DFT results

## amorphous oxide of In and Ga in the atomic ratio 1:1, In atom (bonded to 6 O at 2.05 to 2.43 Å) (the lower in coupling of 2 such), defect-free, quenched sample 7
HSE06 on r2SCAN geometries results
remark: such values missed their lab check, which had only other elements; a learned potential made the glass
C_Q(¹¹⁵In): -399 MHz

## freestanding (0001)-oriented film of wurtzite GaN (P63mc, 7 cation layers thick), 2×2 cell, with 3 × (OH⁻ added on the positive face and H⁺ added on the negative face), doped with 1 Al for Ga per 35 Å² cell, dopants in the outermost cation layer at the polarization's negative face
PBEsol on r2SCAN+rVV10 geometries results
remark: the same calculation in r2SCAN+rVV10 missed its lab check
segregation energy relative to the film center (negative = favorable): 0.011 eV per Al

## hydroxylated monoclinic ZrO2(-111), with 4.5 bridging OH per nm², surface Zr atom (bonded to 6 O, and to Cl of the adsorbate; 1.6 Å below the adsorbate-free surface's top heavy atom; one of 2 alike) beside the adsorbed product of the step O-H* + TiCl4 → O-TiCl3* + HCl, coverage 0.75 per nm²
PBEsol ΔSCF on r2SCAN+rVV10 geometries results
remark: its lab check passed, but had no case like this; its calibration, in a metal, may not carry over; the product may have lower forms; less sure for a transition metal in a compound
Zr 3d5/2 core ionization energy (relative to the vacuum level of the surface with no adsorbate, calibrated using one experimental peak): 185.83 eV

## adsorbed CH<sub>3</sub> on Mo(321) with preadsorbed CO at 9.0 per nm², 1.11 nm² cell
rev-vdW-DF2 results
remark: the layer has a lower arrangement that the search missed; the search may have missed a lower arrangement of the layer
shortest C–Mo bond length between adsorbate and surface: 2.31 angstrom
length of the longest C-H bond within the adsorbed species: 1.12 angstrom

## amorphous 2:2:1 indium-gallium-zinc oxide, O atom (neighbours Ga at 1.86 Å (which has 4 O), Ga at 1.88 Å (4 O), In at 2.18 Å (5 O)), defect-free, quenched sample 6, 1 eV broadening, energy scale calibrated to ZnO's measured peak
LAK with a full core hole on r2SCAN geometries results
remark: not checked against measurements; a learned potential made the glass
absolute height of the 1st of 3 peaks in the oxygen K-edge absorption spectrum: 0.96 Mb
oxygen K-edge photoabsorption cross section at peak 2 of 3: 1.01 Mb
O K-edge XAS peak height (absolute cross section, 3rd of 3 peaks): 0.37 Mb

## amorphous oxide of Ga and Zn in the atomic ratio 1:2, O atom (bonded to 1 Ga and 2 Zn at 1.84 to 2.12 Å), defect-free, quenched sample 4
HSE06 on r2SCAN geometries results
remark: such values missed their lab check; a learned potential made the glass
¹⁷O quadrupolar coupling constant C_Q: 3.32 MHz

## breaking of the Si-Ge bond in a cluster model of SiGe, Si(GeH<sub>3</sub>)(OH)<sub>2</sub>-GeH<sub>3</sub>, on reaction with OH⁻ in the aqueous phase, 4 further explicit waters, etchant at 1 mol/L, associative path
ωB97M-V/C-PCM//B3LYP-D4 results
remark: this method missed its lab check; the change with temperature is unreliable; ωB97M-V's barriers for Ge and SiGe are far above those from measured etch rates
log10 of the per-bond transition state theory rate in s⁻¹ at 80 °C in 1 M etchant: 5.3

## heavily Si-doped In<sub>2</sub>O<sub>3</sub> (Ia-3) with 1.56% substitution on the In sublattice (4.8×10²⁰ cm⁻³), periodic array of neutral dopants, site beside 6 O, at the undoped r2SCAN lattice, site symmetry -3, no spin-orbit coupling
LAK on r2SCAN geometries results
remark: not checked against measurements; another form is close in energy, and other methods may prefer it
ΔE<sub>VBM</sub> (doped minus undoped, host cores aligned): 0.009 eV
retained spectral weight at the valence band maximum (VBM): 92 %
percentage contribution of silicon to the valence band maximum (VBM): 0.0 %
dopant-induced CB edge shift (host-core reference): -0.038 eV
band-unfolding weight of the CBM state: 99 %
Si share of the CB edge: 0.5 %